Calculated properties

Calculations on tetrakis(tert-butoxo)hafnium adsorbed on chlorinated monoclinic HfO2(-111) slab with a terminal Cl density of 2.3 nm⁻² and a bridging Cl density of 6.9 nm⁻² (1.31 nm² cell) with r2SCAN+rVV10 (remark: includes the strain of a crowded layer) yield a shortest adsorbate–surface H–Cl distance (H of the adsorbate, Cl of the surface) of 2.81 Å and a q_Bader of the adsorbed molecule of 0.01 e. Calculations on tetrakis(ethylmethylamido)hafnium adsorbed on β-Si3N4(0001) with 6.0 Cl and 6.0 NH per nm² (1.50 nm² cell) with r2SCAN+rVV10 yield a shortest adsorbate–surface H–Cl distance (H of the adsorbate, Cl of the surface) of 2.83 Å and a q_Bader of the adsorbed molecule of 0.01 e. Calculations on H2 adsorbed on amorphous WO3 with 4.1 OH/nm² (native-oxide model for W) after O-H* + MoCl5 → O-MoCl4* + HCl (1.46 nm² cell) with r2SCAN+rVV10 (remark: one patch of a glass that a learned potential made; the precursor's own reaction is doubtful) yield a shortest adsorbate–surface H–Cl distance (H of the adsorbate, Cl of the surface) of 3.25 Å and a q_Bader of the adsorbed molecule of 0.00 e.